Simulation summary

When unstrained Mn3ZnC (perovskite, Pm-3m) is measured, the saturation moment per atom is 0.6 μB. BLYP gives Mn3ZnC (Pm-3m) (+2.4% biaxial strain in the (110) plane, other dimensions held) a net moment of 1.4 μB per atom.
AM05 gives TaWCo4 (Cmmm) a net moment of 0.3 μB per atom.
MVS predicts that CrWCl4F2 (P-1) has a net moment of 0.2 μB per atom.
BEEF-vdW gives MnTe2 (manganese ditelluride) (P-3m1) a net moment of 1.0 μB per atom.
When unstrained MnCo2Si (Fm-3m) is measured, the saturation moment per atom is 1.27 μB (ground state). LAK gives Heusler MnCo2Si (Fm-3m) (-1% biaxial strain in the (001) plane) a net moment of 1.2 μB per atom.
HSE06+D3(BJ) gives VS2 (vanadium disulfide) (R-3m) (-0.8% biaxial strain in the (0001) plane) a net moment of 0.3 μB per atom.
HSE06 predicts that VSn2S2Se4 (P3m1) (on the lattice of TaSn2S2Se4) has a net moment of 0.1 μB per atom.
WC gives TaNi (P4/mmm) (on the lattice of TaPt) a net moment of 0.0 μB per atom.
r2SCAN gives MgMn2Hg2Te5 (Imm2) (remark: not the ground state) a net moment of 1.0 μB per atom.
rev-vdW-DF2 predicts that Fe2Bi2O7 (C2/m) has a net moment of 0.5 μB per atom.
r2SCAN+rVV10 gives Mn3Co4Pb (I4/mmm) a net moment of 1.7 μB per atom.
r2SCAN+SOC predicts that L12 MnPd3 (Pm-3m) has a net moment of 1.2 μB per atom.
In the lab, MnB2 (P6/mmm) shows a saturation moment per atom of 0.0833 μB (AlB2 type, bulk magnetic measurements). PBEsol+SOC gives AlB2-type manganese diboride a net moment of 0.0 μB per atom.
LDA (VWN) gives Co4Zn (I4/m) (at 4 GPa) a net moment of 1.2 μB per atom.
r2SCAN gives Gd2Co2Si3Ge3 (C2) a net moment of 1.4 μB per atom.
vdW-DF2 predicts that γ′-tetracobalt nitride has a net moment of 1.3 μB per atom.